Calculated properties

Au9Ca3Cu2 [Immm] was studied in r2SCAN meta-GGA, where its distance between the nearest copper and gold atoms equals 2.63 Å, its minimum Au–Au interatomic distance equals 2.69 Å and its distance between the nearest calcium and gold atoms equals 3.12 Å.
F6PdZr [Fm-3m] was studied in r2SCAN meta-GGA, where its distance between the nearest zirconium and fluorine atoms equals 2.01 Å and its distance between the nearest palladium and fluorine atoms equals 2.16 Å.
Co3Ni3V2 [Pmmm] was studied in r2SCAN meta-GGA, where its distance between the nearest cobalt and nickel atoms equals 2.47 Å, its distance between the nearest vanadium and cobalt atoms equals 2.47 Å and its minimum Ni–Ni interatomic distance equals 2.48 Å.
Within r2SCAN meta-GGA, Hf2Ni9V [P4/mmm] is found to have a minimum Ni–Ni interatomic distance of 2.50 Å, a distance between the nearest vanadium and nickel atoms of 2.50 Å and a distance between the nearest hafnium and nickel atoms of 2.58 Å.